DFT results

At the r2SCAN+rVV10 shifted to the HSE06 gap level, Tl4Dy3YS8 (space group No. 166) (remark: 4f levels left out) shows a calculated absorption edge offset above Eg of 1.23 eV, a lowest photon energy with direct absorption coefficient α_dir ≥ 10 μm⁻¹ of 3.73 eV, an α_direct at λ = 589 nm of 0.00 per μm and an ideal solar cell efficiency for a 0.5 μm thick absorber with direct absorption only of 1.4 %.
According to r2SCAN+rVV10, Rb2AuAsS4 (space group P21/m) has a volume of 28.1 Å³/atom.
At the r2SCAN meta-GGA level, SrPdAl4 (space group No. 63) shows a Fermi-level density of states of 0.30 per eV per atom.
At the r2SCAN meta-GGA level, Y3AlN2 (space group P63/mmc) shows a mean atoms-in-molecules (AIM) basin volume for Y of 14.8 Å^3, a mean atoms-in-molecules (AIM) basin volume for Al of 33.3 Å^3 and a mean atoms-in-molecules (AIM) basin volume for N of 16.3 Å^3.
At the r2SCAN+rVV10 level, BaPtAs2 (space group No. 8) shows a R(450 nm) of 42 %, a R(550 nm) of 42 %, a R(633 nm) of 44 % and a R(650 nm) of 45 %.
According to r2SCAN meta-GGA, Rh4SnAs3 (space group Pm) has an ε2 at 3 eV excluding the intraband (Drude) term of 15 and an ε2 at 5 eV excluding the intraband (Drude) term of 13.
At the r2SCAN+rVV10 level, Rb2TeSe2 (space group No. 44) shows an EFG Vzz (Rb) of -1.08 ×10²¹ V/m², an asymmetry parameter of the electric field gradient at Rb of 0.73, an absolute value of eQV_zz/h at the rubidium nucleus of 3.49 MHz, a highest-frequency Rb NQR line of 1.89 MHz, an EFG Vzz (Te) of -112 ×10²¹ V/m² and an asymmetry parameter of the electric field gradient at Te of 0.00.
According to r2SCAN+rVV10, C8H9NO6 (space group No. 7) has a formation energy of -0.57 eV per atom.